GdPd6Sn [Fm-3m] by r²SCAN => mass density 11.38 g/cm^3, ΔE vs. competing phases 12 meV per atom, cohesive energy per atom 4.64 eV per atom, total DOS at the Fermi energy 0.19 per eV per atom